DFT results

TiCsSe2 [C2/c], (100) in-plane biaxial strain of -3% by HSE → largest spin moment on one atom 0.902 μB, energy relative to the unstrained cell 8.264 meV/atom, mean in-plane stress, positive in tension -1.167 GPa
Sn3PtS6Se2 [C2/m] by DFT-LDA → calculated smallest direct gap 0.942 eV